Calculated properties

- As4Te3S3 (space group Pc): r2SCAN+rVV10 computed minimum direct band gap 1.31 eV